| crystal | space group | system | functional | result |
|---|---|---|---|---|
| NdTeCl | P4/nmm | (001) surface, 8.0 Å film | PBEsol | WF 5.6 eV |
| Ti₅Ru₃ intermetallic | - | (110) thin film, thickness t ≈ 9 Å | r²SCAN | density of electronic states g(E) within roughly 0.2 eV on either side of the Fermi level 0.654 states/eV per atom |